Compound, Symmetry, Theory, Result
manganese thiophosphate, "R-3, No. 148", r²SCAN+rVV10, electron density of states mass 4.8 m_e; effective density of conduction states at 300 K 2.7e+20 per cm³; distance to the next conduction band of its spin 0.46 eV; hole mass 3.9 m_e; hole density of states mass 11 m_e; effective density of valence states at 300 K 9.7e+20 per cm³
CrF6Sr2, "P42/mnm, No. 136", r²SCAN+U, electron density of states mass 0.73 m_e; effective density of conduction states at 300 K 1.6e+19 per cm³; distance to the next conduction band of its spin 0.16 eV; distance to the conduction bottom of the other spin 0.43 eV; hole density of states mass 23 m_e; effective density of valence states at 300 K 2.8e+21 per cm³